Simulation summary

[r2SCAN] MgPtZn2 in Pmmn, no. 59: Pt 5d orbital occupancy per atom = 9.4, EF-referenced center of mass of the occupied Pt 5d partial DOS = -3.61 eV, Zn 3d orbital occupancy per atom = 10, EF-referenced center of mass of the occupied Zn 3d partial DOS = -7.70 eV
[r²SCAN+rVV10] Li2UAt6 in P-31m, no. 162: E_above_hull = 0.0 meV atom⁻¹, mass per unit volume = 7.17 g/cm^3, SOC-corrected formation energy = -0.867 eV atom⁻¹
[HSE06] Li3NiCo2O6 in C2/m, no. 12: calculated E_gap = 1.71 eV
[HSE06] LaIrSi in P4/nmm, no. 129: calculated direct band gap = 0.65 eV, calculated fundamental gap including spin–orbit effects = 0.50 eV, calculated spin-orbit-corrected direct band-gap energy = 0.65 eV; vs measured: LaIrSi (LaIrSi (ZrOS) type, P213): band gap = 0 eV (a metal, no gap)
[r²SCAN + spin-orbit coupling] Tl3Hg2ZnF9 in P-3m1, no. 164: SOC-induced valence-band spin splitting = 0.00 meV, valence-band spin-splitting coefficient α = 0.00 eV Å, SOC-induced conduction-band spin splitting = 0.00 meV, coefficient α of the linear-in-k spin splitting in the conduction band = 0.00 eV Å
[r2SCAN] Ni4AlSi2 in P21/m, no. 11: real part of the dielectric function at 633 nm = -2.1, optical dielectric constant (imaginary part, 633 nm) = 14
[r2SCAN] Pd8Sb2S in C2/m, no. 12: Pd 4d partial density of states at the Fermi level per eV per Pd atom = 0.27, Sb 5s partial density of states at the Fermi level per eV per Sb atom = 0.092, Sb 5p partial density of states at the Fermi level per eV per Sb atom = 0.36, S 3p partial density of states at the Fermi level per eV per S atom = 0.35
[r²SCAN + spin-orbit coupling] calcium nitride fluoride in Fd-3m, no. 227: SOC-induced valence-band spin splitting = 0.00 meV, valence-band spin-splitting coefficient α = 0.00 eV Å, SOC-induced conduction-band spin splitting = 0.00 meV, coefficient α of the linear-in-k spin splitting in the conduction band = 0.00 eV Å
[r²SCAN+rVV10] FrLiPbS2 in C2/m: ⟨q_Bader⟩(Fr) = 0.80 e, ⟨q_Bader⟩(Li) = 0.88 e, ⟨q_Bader⟩(Pb) = 0.86 e, ⟨q_Bader⟩(S) = -1.27 e
[r²SCAN+rVV10] BaPb2S3 in Immm, no. 71: calculated spin-orbit-corrected direct band-gap energy = 1.19 eV
[r2SCAN] Y5Ru2Au in I4/mcm, no. 140: imaginary part of the dielectric constant due to interband transitions at 3 eV = 12, imaginary part of the dielectric constant due to interband transitions at 5 eV = 5.5
[r2SCAN] Cu5Al in C2/m: ⟨q_Bader⟩(Cu) = -0.33 e, ⟨q_Bader⟩(Al) = 1.64 e
[r²SCAN+rVV10 shifted to the HSE06 gap] C2H3CdCl2N3S in P21/c, no. 14: photon energy hν at the 1 per micron onset of direct absorption = 4.92 eV, calculated E_onset − Eg = 0.00 eV, photon energy hν at the 10 per micron onset of direct absorption = 4.97 eV, α at 589 nm (direct transitions only) = 0.00 per μm, ideal solar cell efficiency for a 0.5 μm thick absorber with direct absorption only = 0.0 %
[r²SCAN+rVV10] Zr(NH3)F4 in P-1, no. 2: mean atoms-in-molecules (AIM) basin volume for Zr = 9.4 Å3, mean atoms-in-molecules (AIM) basin volume for N = 14.3 Å3, mean atoms-in-molecules (AIM) basin volume for H = 3.4 Å3, mean atoms-in-molecules (AIM) basin volume for F = 13.1 Å3
[r2SCAN] Ca2Ni3Si5 in Ibam: average volume per atom = 15.1 Å^3/atom
[r2SCAN] CaZrIr2 in P4/mmm, no. 123: average volume per atom = 18.8 Å^3/atom